Relaxed structures from a DFT study of these cases:
- C on Si's site with added F near the interface of SiO2 on the polar faces of 4H-SiC
- C on Si's site near the interface of SiO2 on the polar faces of 4H-SiC

They can include metastable forms and reference structures, such as a clean host or a free molecule. Learned potentials proposed many of the starting structures, and made any amorphous part.

A periodic cell (C92FH8O63Si119, charge -3), relaxed in r2SCAN:
283
Lattice="11.0972 0 0 -0.4268 11.089 0 -0.8096 0.6209 25.9901" pbc="T T T"
C 4.059 4.633 0.478
C 4.928 1.634 0.618
C 3.17 7.623 0.604
C 10.847 0.107 0.74
C 7.959 1.038 0.708
C 1.883 2.379 0.734
C 0.971 5.296 0.702
C 6.156 6.859 0.67
C 8.272 9.023 0.678
C 5.301 9.813 0.749
C 2.315 10.557 0.735
C 10.012 3.049 0.756
C 7.032 3.884 0.75
C 9.18 6.061 0.793
C 0.177 8.284 0.773
Si 3.624 2.896 1.216
Si 2.75 5.851 1.154
Si 6.594 2.168 1.331
Si 5.738 5.125 1.277
Si 7.85 7.315 1.335
Si 4.877 8.084 1.31
Si 1.89 8.811 1.325
Si 7.027 10.321 1.254
Si 4.036 11.041 1.342
Si 1.455 0.659 1.364
Si 0.602 3.574 1.368
Si 8.735 4.312 1.377
Si -0.225 6.579 1.417
Si 9.979 9.494 1.36
Si 9.63 1.363 1.476
C 3.618 2.893 3.132
C 2.745 5.835 3.095
C 1.464 0.664 3.233
C 6.593 2.146 3.209
C 0.613 3.604 3.238
C 8.734 4.347 3.242
C 5.728 5.104 3.163
C 7.874 7.31 3.205
C 4.877 8.067 3.182
C 1.898 8.797 3.201
C 9.996 9.515 3.231
C 7.033 10.308 3.163
C 4.033 11.034 3.21
C 9.598 1.384 3.305
C -0.226 6.566 3.262
Si 6.17 0.424 3.841
Si 3.18 1.172 3.84
Si 5.308 3.378 3.824
Si 2.338 4.115 3.807
Si 7.436 5.586 3.839
Si 4.445 6.33 3.796
Si 1.492 7.064 3.833
Si 6.594 8.565 3.815
Si 3.6 9.304 3.838
Si 0.206 1.889 3.908
Si 8.293 2.627 3.881
Si 10.442 4.839 3.88
Si 9.579 7.798 3.875
Si 0.616 10.021 3.863
Si 8.724 10.744 3.885
C 6.168 0.408 5.729
C 3.177 1.167 5.729
C 5.309 3.363 5.713
C 2.336 4.109 5.705
C 7.439 5.588 5.721
C 4.449 6.327 5.68
C 1.49 7.064 5.723
C 9.586 7.8 5.746
C 6.591 8.557 5.696
C 3.602 9.296 5.712
C 0.615 10.024 5.743
C 0.194 1.889 5.778
C 8.294 2.624 5.756
C 10.44 4.843 5.753
C 8.725 10.749 5.756
Si 5.72 5.097 6.339
Si 4.88 8.055 6.318
Si 1.48 0.659 6.396
Si 9.574 1.386 6.39
Si 6.582 2.127 6.376
Si 3.61 2.883 6.378
Si 0.637 3.62 6.378
Si 8.722 4.358 6.374
Si 2.765 5.828 6.362
Si -0.22 6.574 6.371
Si 7.863 7.326 6.354
Si 1.908 8.798 6.369
Si 10.01 9.524 6.394
Si 7.016 10.263 6.386
Si 4.026 11.015 6.368
C 8.727 4.359 8.243
C 5.719 5.096 8.202
C 2.761 5.825 8.244
C -0.218 6.581 8.243
C 7.859 7.334 8.214
C 4.876 8.053 8.173
C 1.907 8.801 8.242
C 4.026 11.014 8.244
C 1.477 0.666 8.28
C 9.569 1.385 8.257
C 6.581 2.122 8.255
C 3.615 2.873 8.274
C 0.641 3.627 8.251
C 10.018 9.529 8.269
C 7.015 10.265 8.263
Si 6.984 3.865 8.844
Si 6.142 6.828 8.841
Si 7.86 0.894 8.937
Si 4.886 1.627 8.938
Si 1.91 2.396 8.922
Si 10.031 3.106 8.859
Si 4.038 4.601 8.91
Si 1.058 5.353 8.912
Si 9.145 6.125 8.853
Si 3.192 7.56 8.867
Si 0.213 8.299 8.908
Si 8.3 9.04 8.913
Si 5.293 9.76 8.878
Si 2.336 10.515 8.908
Si -0.665 11.259 8.912
C 10.045 3.101 10.717
C 6.965 3.891 10.696
C 9.117 6.15 10.7
C 5.967 6.935 10.7
C 5.2 9.569 10.741
C 7.849 0.883 10.838
C 1.912 2.405 10.822
C 4.039 4.587 10.819
C 1.075 5.371 10.815
C 3.361 7.605 10.766
C 0.249 8.29 10.797
C 8.338 9.05 10.787
C 2.325 10.519 10.799
C -0.66 11.273 10.798
C 4.893 1.594 10.86
C 4.832 8.028 10.922
Si 8.721 4.382 11.123
Si 1.48 0.669 11.411
Si 6.607 2.159 11.45
Si 5.737 5.172 11.416
Si -0.264 6.574 11.411
Si 1.985 8.781 11.441
Si 10.034 9.533 11.407
Si 9.574 1.407 11.456
Si 3.616 2.876 11.494
Si 0.621 3.635 11.454
Si 2.827 5.885 11.462
Si 7.757 7.364 11.496
Si 6.954 10.156 11.537
Si 4.04 10.9 11.493
F 6.515 8.501 12.308
C 8.761 4.341 12.848
C 1.502 0.679 13.269
C 5.83 5.122 13.324
C -0.236 6.531 13.317
C 1.933 8.798 13.327
C 10.037 9.555 13.277
C 9.629 1.465 13.428
C 6.637 2.196 13.373
C 0.605 3.635 13.408
C 2.836 5.876 13.363
C 4.044 10.97 13.428
C 3.606 2.921 13.453
C 7.98 7.218 13.482
C 7.07 10.368 13.496
Si 8.386 2.868 13.88
Si 10.227 4.789 13.859
Si 7.674 5.428 13.864
Si 1.476 7.07 13.897
Si 9.657 7.804 13.914
Si 0.644 10.036 13.881
Si 6.186 0.458 14
Si 3.197 1.143 13.956
Si 0.261 1.887 13.989
Si 5.371 3.424 13.952
Si 2.293 4.216 14.026
Si 8.776 10.81 13.977
Si 4.581 6.364 14.062
C 4.93 8.082 14.109
Si 6.681 8.54 14.171
Si 3.591 9.212 14.204
C 8.767 4.343 15.173
H 1.326 7.109 15.35
O 0.638 10.241 15.529
O 5.996 0.538 15.624
O 2.971 1.053 15.599
O 5.535 3.462 15.615
O 9.738 8.015 15.551
O 8.907 10.596 15.625
O 0.456 1.683 15.669
O 2.035 4.467 15.665
O 4.667 5.896 15.666
O 7.193 8.63 15.804
O 3.05 9.154 15.83
Si 1.553 0.544 16.211
Si 8.694 9.084 16.204
H 8.768 4.359 16.26
Si 5.158 4.694 16.582
H 10.392 1.747 17.041
Si 2.438 5.091 17.106
Si 6.193 0.85 17.164
O 2.499 6.707 17.175
Si 3.015 8.262 17.172
O 7.445 1.861 17.348
O 3.853 4.388 17.512
O 6.261 5.084 17.709
O 4.889 1.591 17.809
O 4.523 8.247 17.771
O 8.971 9.043 17.791
O 1.268 11.447 17.822
O 10.037 1.595 17.933
O 6.041 10.52 17.913
O 1.482 4.553 18.321
O 2.011 8.977 18.251
Si 8.629 2.196 18.385
O 8.749 3.812 18.587
Si 5.581 9.124 18.59
O 8.951 6.533 18.742
Si 8.436 8.064 18.945
O 6.823 8.154 18.959
Si 1.462 10.305 18.977
Si 4.513 2.248 19.237
Si 5.85 5.032 19.302
O 2.931 2.554 19.389
Si 8.684 5.132 19.518
O 5.384 3.528 19.658
Si 1.839 3.705 19.659
H 4.841 6.017 19.686
O 0.036 10.105 19.713
O 8.194 1.466 19.773
O 4.876 9.54 19.986
O 0.466 3.038 20.215
O 7.205 5.272 20.164
O 2.503 10.654 20.204
O 4.961 1.142 20.323
O 9.018 8.629 20.342
O 9.768 4.941 20.702
Si 4.062 10.736 20.676
O 2.397 4.673 20.874
Si 10.069 9.738 20.862
Si 8.654 1.206 21.289
Si -0.558 3.656 21.318
O 9.242 11.032 21.379
O 9.473 2.534 21.75
O 1.036 6.727 21.751
O -0.24 9.059 22.109
O 7.322 0.963 22.199
Si 1.634 5.275 22.173
O 4.525 10.635 22.233
O 0.39 4.253 22.516
Si 0.18 7.658 22.763
Si 5.61 11.525 23.059
O 9.95 6.813 23.194
O 2.53 5.534 23.495
O 5.198 1.57 23.812
O 1.135 7.919 24.048
O 8.837 4.455 24.068
O 4.088 3.702 24.187
O 3.929 8.176 24.24
O 6.666 8.255 24.248
O 2.609 1.582 24.342
O 9.769 2.029 24.301
O 5.078 5.99 24.281
O 2.382 10.115 24.311
O 8.705 10.374 24.311
O 6.168 10.667 24.294
O -0.004 11.233 24.312
Si 9.583 5.875 24.455
Si 3.675 5.18 24.594
Si 4.059 2.211 24.736
Si 5.317 7.513 24.802
Si 2.441 8.562 24.758
Si 7.313 9.672 24.824
Si 1.494 11.316 24.891
Si 9.631 11.621 24.875
Si 8.798 3.121 25.027
O 7.442 2.147 25.291
O -0.099 5.665 25.258
O 8.529 6.749 25.329
H 0.988 3.012 25.63
H 6.26 4.491 25.647
H 4.46 10.447 25.648
H -0.656 8.859 25.669

A periodic cell (C92FH8O63Si119, charge -2, net moment 1 μB), relaxed in r2SCAN:
283
Lattice="11.0972 0 0 -0.4268 11.089 0 -0.8096 0.6209 25.9901" pbc="T T T"
C 4.058 4.631 0.482
C 4.928 1.632 0.623
C 3.168 7.621 0.608
C 10.846 0.105 0.742
C 7.958 1.037 0.712
C 1.881 2.378 0.736
C 0.967 5.296 0.707
C 6.156 6.857 0.676
C 8.272 9.021 0.68
C 2.313 10.555 0.736
C 10.01 3.046 0.763
C 7.031 3.884 0.752
C 9.179 6.06 0.795
C 0.177 8.282 0.778
C 5.301 9.812 0.756
Si 3.621 2.894 1.216
Si 2.749 5.848 1.154
Si 6.594 2.17 1.329
Si 5.737 5.123 1.274
Si 7.851 7.315 1.335
Si 4.876 8.081 1.313
Si 1.889 8.812 1.323
Si 7.03 10.317 1.252
Si 4.031 11.039 1.341
Si 1.455 0.657 1.361
Si 0.602 3.574 1.369
Si 8.734 4.311 1.376
Si -0.23 6.579 1.418
Si 9.979 9.493 1.36
Si 9.629 1.36 1.478
C 3.616 2.893 3.136
C 2.745 5.836 3.099
C 1.463 0.664 3.235
C 6.593 2.145 3.21
C 0.614 3.603 3.241
C 8.733 4.349 3.243
C 5.728 5.103 3.167
C 7.875 7.312 3.209
C 4.876 8.066 3.187
C 1.899 8.799 3.203
C 9.996 9.515 3.235
C 7.033 10.308 3.165
C 4.032 11.033 3.212
C 9.599 1.383 3.309
C -0.225 6.565 3.266
Si 6.169 0.424 3.846
Si 3.18 1.174 3.839
Si 5.307 3.378 3.825
Si 2.337 4.118 3.807
Si 7.436 5.588 3.84
Si 4.445 6.331 3.798
Si 1.492 7.066 3.837
Si 6.593 8.566 3.815
Si 3.601 9.303 3.838
Si 0.206 1.89 3.911
Si 8.296 2.627 3.882
Si 10.442 4.838 3.883
Si 9.58 7.799 3.876
Si 0.615 10.022 3.863
Si 8.725 10.746 3.886
C 6.17 0.412 5.731
C 3.178 1.17 5.73
C 5.311 3.368 5.715
C 2.339 4.115 5.71
C 7.441 5.59 5.722
C 4.45 6.33 5.685
C 1.49 7.067 5.725
C 9.586 7.803 5.749
C 6.593 8.561 5.699
C 3.601 9.302 5.716
C 0.618 10.027 5.747
C 0.196 1.892 5.78
C 8.295 2.627 5.756
C 10.441 4.845 5.755
C 8.725 10.75 5.759
Si 5.725 5.098 6.339
Si 4.881 8.059 6.319
Si 1.48 0.663 6.397
Si 9.575 1.389 6.391
Si 6.585 2.131 6.378
Si 3.612 2.885 6.378
Si 0.637 3.624 6.381
Si 8.724 4.359 6.375
Si 2.762 5.833 6.364
Si -0.22 6.574 6.374
Si 7.865 7.324 6.354
Si 1.905 8.797 6.37
Si 10.012 9.527 6.395
Si 7.016 10.27 6.387
Si 4.03 11.022 6.368
C 8.728 4.36 8.242
C 5.722 5.096 8.202
C 2.759 5.829 8.248
C -0.217 6.581 8.244
C 7.86 7.332 8.215
C 4.879 8.055 8.172
C 1.906 8.798 8.245
C 4.027 11.019 8.244
C 1.48 0.666 8.278
C 9.572 1.387 8.256
C 6.583 2.123 8.255
C 3.615 2.877 8.271
C 0.642 3.626 8.252
C 10.018 9.531 8.267
C 7.015 10.27 8.264
Si 6.988 3.863 8.845
Si 6.145 6.827 8.836
Si 7.866 0.899 8.937
Si 4.886 1.634 8.938
Si 1.911 2.397 8.924
Si 10.033 3.107 8.861
Si 4.039 4.602 8.913
Si 1.056 5.351 8.914
Si 9.148 6.123 8.854
Si 3.196 7.562 8.861
Si 0.21 8.299 8.908
Si 8.303 9.042 8.914
Si 5.294 9.764 8.87
Si 2.336 10.517 8.912
Si -0.663 11.261 8.913
C 10.047 3.102 10.716
C 6.968 3.89 10.695
C 9.119 6.15 10.699
C 5.98 6.924 10.696
C 5.205 9.584 10.735
C 7.852 0.885 10.837
C 1.913 2.406 10.821
C 4.041 4.585 10.818
C 1.077 5.371 10.815
C 3.361 7.606 10.762
C 0.252 8.29 10.796
C 8.347 9.052 10.782
C 2.324 10.523 10.797
C -0.659 11.275 10.796
C 4.894 1.596 10.859
C 4.839 8.03 10.939
Si 8.724 4.38 11.124
Si 1.478 0.672 11.414
Si 5.737 5.163 11.416
Si -0.264 6.574 11.414
Si 1.983 8.79 11.44
Si 10.039 9.536 11.408
Si 9.576 1.409 11.459
Si 6.609 2.16 11.453
Si 3.615 2.875 11.498
Si 0.621 3.635 11.457
Si 2.83 5.876 11.462
Si 7.768 7.367 11.492
Si 6.966 10.159 11.532
Si 4.034 10.906 11.494
F 6.523 8.505 12.282
C 8.761 4.34 12.847
C 1.501 0.678 13.267
C 5.831 5.12 13.317
C -0.239 6.531 13.316
C 1.929 8.797 13.321
C 10.035 9.555 13.274
C 9.627 1.464 13.427
C 6.637 2.196 13.373
C 0.603 3.635 13.407
C 2.831 5.876 13.357
C 4.044 10.972 13.422
C 3.605 2.922 13.452
C 7.976 7.216 13.469
C 7.065 10.368 13.485
Si 8.385 2.869 13.882
Si 10.226 4.789 13.86
Si 7.673 5.426 13.863
Si 1.472 7.07 13.898
Si 9.652 7.804 13.912
Si 0.641 10.036 13.882
Si 6.185 0.46 14.002
Si 3.196 1.143 13.957
Si 0.26 1.886 13.992
Si 5.371 3.424 13.954
Si 2.289 4.216 14.028
Si 8.772 10.809 13.975
Si 4.58 6.361 14.055
C 4.924 8.081 14.06
Si 6.676 8.539 14.162
Si 3.588 9.21 14.197
C 8.764 4.346 15.172
H 1.326 7.111 15.35
O 9.725 8.011 15.545
O 0.639 10.239 15.527
O 5.998 0.533 15.622
O 2.972 1.047 15.597
O 5.534 3.471 15.612
O 8.896 10.59 15.619
O 0.459 1.682 15.667
O 2.033 4.472 15.661
O 4.678 5.909 15.658
O 7.18 8.626 15.789
O 3.059 9.143 15.818
Si 1.553 0.542 16.214
Si 8.681 9.079 16.203
H 8.763 4.363 16.259
Si 5.16 4.704 16.581
H 10.393 1.746 17.046
Si 2.434 5.093 17.108
Si 6.196 0.846 17.166
O 2.496 6.709 17.166
Si 3.017 8.262 17.17
O 7.447 1.857 17.343
O 3.853 4.395 17.503
O 6.261 5.092 17.706
O 4.89 1.586 17.806
O 4.525 8.246 17.765
O 8.958 9.039 17.786
O 1.266 11.449 17.822
O 10.035 1.587 17.935
O 6.044 10.513 17.91
O 2.013 8.983 18.242
O 1.481 4.553 18.322
Si 8.628 2.195 18.385
O 8.75 3.81 18.581
Si 5.58 9.12 18.593
O 8.952 6.531 18.738
Si 8.432 8.059 18.946
O 6.819 8.148 18.962
Si 1.461 10.305 18.977
Si 4.515 2.246 19.234
Si 5.853 5.032 19.302
O 2.933 2.555 19.383
Si 8.686 5.13 19.515
O 5.388 3.525 19.648
Si 1.84 3.702 19.659
H 4.841 6.013 19.687
O 0.034 10.098 19.708
O 8.192 1.467 19.774
O 4.872 9.539 19.985
O 0.468 3.033 20.217
O 7.208 5.269 20.163
O 2.5 10.653 20.205
O 4.96 1.141 20.323
O 9.016 8.628 20.341
O 9.771 4.938 20.699
Si 4.059 10.735 20.675
O 2.397 4.67 20.875
Si 10.068 9.737 20.859
Si 8.655 1.205 21.288
Si -0.558 3.652 21.316
O 9.243 11.032 21.379
O 9.474 2.532 21.754
O 1.039 6.728 21.753
O -0.242 9.06 22.109
O 7.326 0.959 22.203
Si 1.632 5.272 22.171
O 4.523 10.634 22.233
O 0.388 4.253 22.517
Si 0.18 7.658 22.76
Si 5.611 11.521 23.055
O 9.951 6.811 23.197
O 2.527 5.531 23.498
O 5.203 1.564 23.82
O 8.829 4.458 24.08
O 1.131 7.917 24.052
O 4.091 3.7 24.198
O 2.609 1.583 24.348
O 9.767 2.029 24.305
O 5.078 5.987 24.289
O 3.929 8.176 24.251
O 6.668 8.25 24.255
O 2.384 10.113 24.316
O 8.708 10.37 24.318
O 6.166 10.663 24.297
O -0.005 11.233 24.314
Si 9.583 5.876 24.455
Si 3.673 5.179 24.591
Si 4.062 2.206 24.735
Si 5.317 7.511 24.802
Si 2.438 8.559 24.756
Si 7.312 9.67 24.822
Si 1.494 11.315 24.888
Si 9.63 11.621 24.873
Si 8.797 3.12 25.03
O 7.442 2.142 25.302
O -0.101 5.662 25.266
O 8.534 6.755 25.334
H 0.987 3.012 25.631
H 6.258 4.491 25.648
H -0.655 8.856 25.673
H 4.46 10.445 25.654

A periodic cell (C92FH8O63Si119, net moment 1 μB), relaxed in r2SCAN:
283
Lattice="11.0972 0 0 -0.4268 11.089 0 -0.8096 0.6209 25.9901" pbc="T T T"
C 4.067 4.638 0.481
C 4.934 1.639 0.625
C 3.177 7.628 0.606
C 10.855 0.113 0.742
C 7.966 1.043 0.711
C 1.89 2.385 0.736
C 0.976 5.302 0.704
C 6.165 6.865 0.674
C 8.282 9.027 0.68
C 2.321 10.562 0.734
C 10.018 3.052 0.762
C 7.04 3.891 0.751
C 9.188 6.066 0.793
C 0.187 8.289 0.777
C 5.308 9.819 0.756
Si 2.758 5.855 1.143
Si 3.63 2.902 1.21
Si 7.039 10.324 1.242
Si 6.601 2.177 1.322
Si 5.745 5.131 1.266
Si 7.86 7.321 1.327
Si 4.884 8.088 1.305
Si 1.899 8.819 1.316
Si 4.038 11.046 1.335
Si 1.463 0.664 1.355
Si 0.609 3.58 1.361
Si 8.743 4.317 1.368
Si -0.22 6.586 1.411
Si 9.988 9.5 1.353
Si 9.638 1.366 1.472
C 3.626 2.901 3.138
C 2.755 5.843 3.098
C 1.473 0.672 3.236
C 6.602 2.154 3.211
C 0.623 3.611 3.241
C 8.742 4.357 3.241
C 5.737 5.111 3.167
C 7.885 7.319 3.208
C 4.886 8.074 3.187
C 1.908 8.807 3.204
C 10.006 9.523 3.234
C 7.042 10.316 3.164
C 4.041 11.041 3.213
C 9.608 1.391 3.308
C -0.215 6.572 3.264
Si 6.178 0.432 3.835
Si 3.19 1.182 3.831
Si 5.316 3.387 3.817
Si 2.346 4.126 3.797
Si 7.446 5.595 3.829
Si 4.455 6.34 3.788
Si 1.502 7.073 3.825
Si 6.602 8.575 3.802
Si 3.611 9.311 3.829
Si 0.216 1.898 3.901
Si 8.305 2.635 3.871
Si 10.451 4.846 3.872
Si 9.591 7.807 3.864
Si 0.624 10.03 3.854
Si 8.735 10.754 3.875
C 6.179 0.422 5.73
C 3.19 1.177 5.735
C 5.32 3.379 5.719
C 2.349 4.123 5.711
C 7.45 5.599 5.721
C 4.46 6.34 5.687
C 1.5 7.075 5.723
C 9.597 7.812 5.747
C 6.605 8.571 5.696
C 3.612 9.31 5.718
C 0.627 10.035 5.749
C 0.207 1.901 5.779
C 8.305 2.636 5.755
C 10.45 4.853 5.755
C 8.736 10.76 5.758
Si 5.736 5.11 6.328
Si 2.77 5.841 6.348
Si 7.877 7.333 6.331
Si 4.894 8.069 6.303
Si 1.49 0.672 6.385
Si 9.586 1.4 6.375
Si 6.594 2.142 6.365
Si 3.621 2.894 6.368
Si 0.647 3.632 6.368
Si 8.734 4.367 6.361
Si -0.209 6.582 6.358
Si 1.914 8.805 6.354
Si 10.021 9.535 6.383
Si 7.028 10.281 6.365
Si 4.043 11.03 6.357
C 8.736 4.369 8.243
C 5.734 5.113 8.21
C 2.769 5.84 8.244
C -0.206 6.589 8.242
C 7.875 7.342 8.206
C 4.898 8.068 8.172
C 1.916 8.806 8.241
C 1.491 0.674 8.278
C 9.583 1.399 8.253
C 6.591 2.134 8.256
C 3.626 2.887 8.274
C 0.652 3.636 8.251
C 10.024 9.539 8.275
C 7.029 10.284 8.256
C 4.043 11.024 8.253
Si 10.044 3.118 8.848
Si 6.996 3.873 8.835
Si 9.162 6.129 8.827
Si 6.169 6.842 8.809
Si 3.208 7.572 8.828
Si 5.319 9.777 8.844
Si 7.878 0.915 8.911
Si 4.894 1.644 8.929
Si 1.919 2.407 8.914
Si 4.046 4.613 8.9
Si 1.067 5.358 8.9
Si 0.221 8.307 8.893
Si 8.306 9.051 8.891
Si 2.345 10.524 8.898
Si -0.653 11.274 8.899
C 10.05 3.115 10.714
C 6.969 3.898 10.696
C 9.128 6.157 10.687
C 6.047 6.963 10.693
C 3.384 7.619 10.71
C 5.28 9.597 10.734
C 7.857 0.896 10.831
C 1.918 2.417 10.821
C 4.05 4.598 10.816
C 1.087 5.383 10.815
C 0.262 8.3 10.793
C 8.322 9.054 10.795
C 2.338 10.531 10.794
C -0.655 11.285 10.79
C 4.898 1.601 10.866
C 4.905 8.054 11.014
Si 8.726 4.381 11.114
Si 1.484 0.684 11.406
Si 6.606 2.172 11.45
Si 5.738 5.168 11.407
Si 2.841 5.885 11.449
Si -0.25 6.583 11.4
Si 7.822 7.354 11.416
Si 1.998 8.804 11.428
Si 10.05 9.549 11.39
Si 9.587 1.425 11.453
Si 3.616 2.883 11.496
Si 0.624 3.644 11.455
Si 6.999 10.213 11.463
Si 4.036 10.916 11.487
F 4.908 8.03 12.409
C 8.74 4.363 12.839
C 10.035 9.566 13.249
C 1.493 0.685 13.261
C 5.81 5.142 13.324
C -0.273 6.547 13.3
C 1.944 8.796 13.332
C 9.599 1.464 13.428
C 6.633 2.186 13.372
C 0.585 3.643 13.41
C 2.827 5.896 13.367
C 7.873 7.306 13.356
C 7.015 10.256 13.389
C 4.035 10.954 13.433
C 3.598 2.925 13.456
Si 7.645 5.457 13.837
Si 8.367 2.891 13.886
Si 10.208 4.806 13.859
Si 1.442 7.077 13.911
Si 9.618 7.834 13.861
Si 0.634 10.05 13.877
Si 8.756 10.788 13.939
Si 6.175 0.438 13.991
Si 3.179 1.149 13.961
Si 0.248 1.885 14.002
Si 5.361 3.413 13.964
Si 2.272 4.215 14.042
Si 4.552 6.3 14.144
Si 6.708 8.553 14.245
Si 3.521 9.264 14.315
C 4.939 8.088 14.459
C 8.739 4.408 15.165
H 1.3 7.109 15.364
O 9.707 7.996 15.493
O 0.616 10.239 15.518
O 6.058 0.473 15.61
O 2.971 1.016 15.594
O 5.538 3.456 15.612
O 8.87 10.581 15.579
O 0.467 1.681 15.666
O 2.023 4.473 15.665
O 4.658 5.865 15.715
O 7.226 8.619 15.813
O 3.001 9.129 15.893
Si 1.547 0.532 16.231
Si 8.733 9.083 16.218
H 8.728 4.438 16.252
Si 5.152 4.646 16.632
H 10.418 1.783 17.076
Si 2.412 5.055 17.14
Si 6.217 0.822 17.169
O 2.482 6.676 17.184
O 7.477 1.822 17.325
Si 2.984 8.227 17.256
O 3.829 4.341 17.514
O 6.256 5.058 17.728
O 4.912 1.588 17.775
O 4.515 8.225 17.777
O 9.011 9.021 17.785
O 1.279 11.417 17.824
O 10.047 1.561 17.943
O 6.03 10.483 17.904
O 1.463 4.502 18.335
O 1.977 8.946 18.3
Si 8.64 2.179 18.392
O 8.759 3.8 18.548
Si 5.581 9.096 18.613
O 8.966 6.517 18.727
O 6.841 8.136 18.924
Si 8.455 8.043 18.952
Si 1.449 10.298 19.018
Si 4.529 2.215 19.229
Si 5.875 5 19.341
O 2.948 2.521 19.382
Si 8.717 5.109 19.505
O 5.401 3.492 19.654
Si 1.847 3.658 19.683
H 4.866 5.985 19.721
O 0.015 10.126 19.724
O 8.191 1.459 19.774
O 4.871 9.495 20.002
O 0.486 2.978 20.243
O 7.244 5.239 20.169
O 2.507 10.638 20.221
O 4.992 1.09 20.281
O 9.019 8.624 20.341
O 9.816 4.914 20.667
Si 4.069 10.707 20.689
O 2.403 4.65 20.874
Si 10.06 9.739 20.882
Si 8.646 1.204 21.298
Si -0.541 3.63 21.327
O 9.224 11.024 21.395
O 1.049 6.719 21.747
O 9.464 2.532 21.754
O -0.233 9.055 22.111
O 7.314 0.965 22.202
Si 1.64 5.265 22.171
O 4.528 10.629 22.241
O 0.398 4.243 22.521
Si 0.193 7.651 22.759
Si 5.613 11.52 23.067
O 9.962 6.807 23.191
O 2.538 5.53 23.493
O 5.202 1.562 23.824
O 1.144 7.916 24.049
O 8.833 4.463 24.079
O 4.107 3.706 24.199
O 3.941 8.184 24.249
O 9.773 2.035 24.303
O 5.089 5.993 24.289
O 6.682 8.253 24.253
O 2.392 10.12 24.313
O 8.717 10.374 24.317
O 6.174 10.667 24.306
O 0.002 11.236 24.312
O 2.61 1.594 24.351
Si 9.591 5.879 24.453
Si 3.685 5.184 24.585
Si 4.065 2.212 24.734
Si 2.448 8.565 24.749
Si 5.328 7.517 24.797
Si 7.324 9.672 24.819
Si 1.501 11.322 24.882
Si 9.638 11.627 24.868
Si 8.802 3.125 25.025
O 7.448 2.147 25.303
O -0.093 5.663 25.265
O 8.548 6.765 25.334
H 0.997 3.018 25.631
H 6.265 4.499 25.647
H -0.644 8.863 25.672
H 4.466 10.452 25.654
